{"compound": "permingeatite (Cu3SbSe4)", "measured": "thermal conductivity = 3 W/(m K) (stannite type, 298 K), thermal conductivity = 3 W/(m K)", "method": "DFT (PBEsol)", "softest optical mode frequency at q = 0 (negative if unstable) [cm^-1]": 58.65, "lattice thermal conductivity at room temperature, averaged over x, y and z [W/m·K]": 4.934, "lattice contribution to the thermal conductivity normal to the c axis at room temperature [W/m·K]": 5.162, "κL,c(300 K) [W/m·K]": 4.479, "mean phonon thermal conductivity κph at room temperature, excluding phonon-isotope scattering [W/m·K]": 4.983}
{"compound": "hexagonal LuPt2Al3", "space_group": "P6/mmm, No. 191", "method": "DFT (PBEsol)", "softest optical mode frequency at q = 0 (negative if unstable) [cm^-1]": 68.84, "ab-plane electron-phonon resistivity at room temperature [μΩ-cm]": 38.27, "phonon-limited electrical resistivity ρc at room temperature [μΩ-cm]": 16.26, "electron-phonon coupling constant λ": 0.828, "conduction-electron mean free path at room temperature [nm]": 7.380}
{"compound": "tetragonal MgC2", "space_group": "P42/mnm, No. 136", "system": "(110) biaxial strain, ε = +1.6%", "method": "r2SCAN meta-GGA", "softest optical mode frequency at q = 0 (negative if unstable) [cm^-1]": -129.4, "⟨ε∞⟩": 3.858, "directionally averaged long-wavelength refractive index": 1.964}
{"compound": "orthorhombic TaNb2AsSb2", "space_group": "Imm2, No. 44", "method": "PET-OMAD-S (machine-learned potential)", "softest optical mode frequency at q = 0 (negative if unstable) [cm^-1]": 38.94}
{"compound": "InGaAs2", "space_group": "Cm", "system": "+1.5% biaxial strain in the (001) plane", "method": "DFT (PBEsol)", "softest optical mode frequency at q = 0 (negative if unstable) [cm^-1]": 41.02}
{"compound": "trigonal TiV5", "space_group": "P-3m1, No. 164", "method": "PET-MAD-S 1.6 (machine-learned potential)", "softest optical mode frequency at q = 0 (negative if unstable) [cm^-1]": 144.6}
{"compound": "orthorhombic SrNiAgZn2", "space_group": "Cmcm, No. 63", "method": "HSE06 hybrid DFT", "softest optical mode frequency at q = 0 (negative if unstable) [cm^-1]": 56.79}
{"compound": "chalcopyrite CuGaTe2", "space_group": "I-42d, No. 122", "system": "[100] axis strained uniaxially by +3%", "method": "r2SCAN meta-GGA", "softest optical mode frequency at q = 0 (negative if unstable) [cm^-1]": 59.58}
{"compound": "ScSnTe3", "space_group": "P-31m", "method": "r2SCAN+D3(BJ)", "softest optical mode frequency at q = 0 (negative if unstable) [cm^-1]": 44.07}
{"compound": "rhombohedral In4GaPAs4", "space_group": "R3m, No. 160", "system": "(0001) biaxial strain, ε = +1.5%", "method": "DFT (PBEsol)", "softest optical mode frequency at q = 0 (negative if unstable) [cm^-1]": 32.98}
{"compound": "rhombohedral Ga5PN3Sb", "space_group": "R3m, No. 160", "method": "r2SCAN meta-GGA", "softest optical mode frequency at q = 0 (negative if unstable) [cm^-1]": 31.58}
{"compound": "Ta2Nb2CN", "space_group": "P3m1", "system": "+1% biaxial strain in the (11-20) plane", "method": "r2SCAN meta-GGA", "softest optical mode frequency at q = 0 (negative if unstable) [cm^-1]": 69.10}
{"compound": "Ta2CuPdAl2", "space_group": "C2/m", "method": "EAM (force field)", "remark": "doubtful: it relaxed to a cell whose proportions differ from the given one's by over 8%", "softest optical mode frequency at q = 0 (negative if unstable) [cm^-1]": -61.62}
{"compound": "AgScS2", "space_group": "P-4m2", "method": "vdW-DF", "softest optical mode frequency at q = 0 (negative if unstable) [cm^-1]": 42.58}
{"compound": "SnMoSe4", "space_group": "Cm", "method": "DFT-LDA", "softest optical mode frequency at q = 0 (negative if unstable) [cm^-1]": 58.19}
{"compound": "dehydroxylated pyrophyllite (Al2Si4O11)", "space_group": "P-1, No. 2", "system": "(001) biaxial strain, ε = +0.75%", "method": "SevenNet-0+D3(BJ) (machine-learned potential)", "softest optical mode frequency at q = 0 (negative if unstable) [cm^-1]": 81.11}
{"compound": "cubic IrPdCuGa", "space_group": "F-43m, No. 216", "system": "(001) biaxial strain, ε = -1%", "method": "rev-vdW-DF2", "softest optical mode frequency at q = 0 (negative if unstable) [cm^-1]": 133.5}
{"compound": "rhombohedral ordered Cd0.6Zn0.4Te", "space_group": "R3m, No. 160", "system": "uniaxially strained by +3% along [11-20], zero transverse strain", "method": "Stillinger-Weber (force field)", "softest optical mode frequency at q = 0 (negative if unstable) [cm^-1]": 28.70}
{"compound": "SrBaSeTe", "space_group": "R3m", "method": "DFT (PBEsol)", "softest optical mode frequency at q = 0 (negative if unstable) [cm^-1]": 81.13}
{"compound": "rhombohedral ZrCoSi2", "space_group": "R-3m, No. 166", "method": "DFT (PBEsol)", "softest optical mode frequency at q = 0 (negative if unstable) [cm^-1]": 190.5, "ab-plane electron-phonon resistivity at room temperature [μΩ-cm]": 17.70, "phonon-limited electrical resistivity ρc at room temperature [μΩ-cm]": 34.72, "electron-phonon coupling constant λ": 0.379, "conduction-electron mean free path at room temperature [nm]": 5.524}
{"compound": "rhombohedral Hg6ZnS2Se5", "space_group": "R3m, No. 160", "system": "sheared by +2.25% between the [0001] and [1-100] axes", "method": "PET-MAD-S 1.6 (machine-learned potential)", "softest optical mode frequency at q = 0 (negative if unstable) [cm^-1]": 13.58}
{"compound": "hexagonal Rb2AgAuTe2", "space_group": "P-6m2, No. 187", "method": "DFT (PBEsol)", "softest optical mode frequency at q = 0 (negative if unstable) [cm^-1]": 31.76}
{"compound": "tetragonal Na2HgF5", "space_group": "P4/mmm, No. 123", "method": "HSE06 hybrid DFT", "softest optical mode frequency at q = 0 (negative if unstable) [cm^-1]": -152.2}
{"compound": "tetragonal Y2AsO2", "space_group": "I4/mmm, No. 139", "method": "DFT (PBEsol)", "softest optical mode frequency at q = 0 (negative if unstable) [cm^-1]": 71.96}